Simulation summary

formula; system; theory; volume [Å³/atom]
Ti2InC MAX phase; uniaxial strain ∥ [0001]: -2.25%; r2SCAN+SOC; 14.8